cubic yttrium sesquioxide, O-Zr pair (O_i–Zr_Y), charge -1, C1 symmetry
functional: RPBE at r²SCAN's lattice
d(O–Zr) at the defect: 2.066 Å